DFT results

Crystal  Symmetry  Functional  Net moment [μB per atom]
TlMgCl<sub>3</sub>  Pm-3m  DFT-r2SCAN  0.00
La<sub>2</sub>NiPtO<sub>6</sub>  R-3  DFT-r2SCAN  0.00